DFT results

Q: What does r2SCAN+rVV10 give for Y₂BrCl₂ (C2/m, no. 12)?
A: The elastic stiffness constant C44 is 16.4 GPa, the elastic stiffness constant C55 is 22.1 GPa, the elastic stiffness constant C66 is 26.2 GPa, the elastic stiffness constant C15 is 4.2 GPa, the elastic stiffness constant C25 is 2.9 GPa and the elastic stiffness constant C35 is 10.5 GPa.

Q: What does DFT (r2SCAN) give for CoPd2Te2 (Ibam)?
A: The elastic stiffness constant C44 is 46.7 GPa, the elastic stiffness constant C55 is 23.6 GPa and the elastic stiffness constant C66 is 51.3 GPa.

Task: estimate the DFT (r2SCAN) result for CaScCu₂Ge₂ (P-3m1, no. 164).
Answer: elastic stiffness constant C11 191 GPa, elastic stiffness constant C12 44.0 GPa, elastic stiffness constant C13 45.4 GPa, elastic stiffness constant C33 96.1 GPa, elastic stiffness constant C44 39.9 GPa and elastic stiffness constant C14 7.5 GPa

Task: estimate the DFT (r2SCAN) result for MgNb4Ir5 (P4/mmm).
Answer: elastic stiffness constant C11 351 GPa, elastic stiffness constant C12 158 GPa, elastic stiffness constant C13 180 GPa, elastic stiffness constant C33 339 GPa, elastic stiffness constant C44 124 GPa and elastic stiffness constant C66 66.6 GPa

Task: estimate the DFT (r2SCAN) result for Sr3Pt7Cu2 (R-3m).
Answer: elastic stiffness constant C11 224 GPa, elastic stiffness constant C12 105 GPa, elastic stiffness constant C13 90.2 GPa, elastic stiffness constant C33 226 GPa, elastic stiffness constant C44 49.6 GPa and elastic stiffness constant C14 7.3 GPa

Task: estimate the DFT (r2SCAN) result for green phase Lu-211.
Answer: elastic stiffness constant C44 62.0 GPa, elastic stiffness constant C55 101 GPa and elastic stiffness constant C66 57.1 GPa

Task: estimate the r2SCAN+rVV10 result for C14H14O3 (P-1).
Answer: elastic stiffness constant C24 1.8 GPa, elastic stiffness constant C25 -1.4 GPa, elastic stiffness constant C26 0.1 GPa, elastic stiffness constant C34 -2.1 GPa, elastic stiffness constant C35 -4.5 GPa and elastic stiffness constant C36 -0.6 GPa

Q: What does DFT (r2SCAN) give for FePd8Al2 (C2/m)?
A: The elastic stiffness constant C46 is 15.2 GPa.

Q: What does DFT (r2SCAN) give for ErCuSn (P63/mmc)?
A: The elastic stiffness constant C11 is 178 GPa, the elastic stiffness constant C12 is 73.8 GPa, the elastic stiffness constant C13 is 52.8 GPa, the elastic stiffness constant C33 is 93.0 GPa and the elastic stiffness constant C44 is 58.4 GPa.

Q: What does r2SCAN+U give for BaMnF₅ (P2₁2₁2₁, no. 19)?
A: The elastic stiffness constant C44 is 26.3 GPa, the elastic stiffness constant C55 is 15.6 GPa and the elastic stiffness constant C66 is 35.5 GPa.

Q: What does DFT (r2SCAN) give for Na₂Cu₂TeO₆ (C2/m, no. 12)?
A: The elastic stiffness constant C44 is 29.9 GPa, the elastic stiffness constant C55 is 36.8 GPa, the elastic stiffness constant C66 is 57.0 GPa, the elastic stiffness constant C15 is 6.3 GPa, the elastic stiffness constant C25 is 11.4 GPa and the elastic stiffness constant C35 is -3.9 GPa.

Task: estimate the r2SCAN+U result for Mn₇F₁₆ (R-3, no. 148).
Answer: elastic stiffness constant C11 105 GPa, elastic stiffness constant C12 54.9 GPa, elastic stiffness constant C13 47.4 GPa, elastic stiffness constant C33 121 GPa, elastic stiffness constant C44 24.5 GPa and elastic stiffness constant C14 2.4 GPa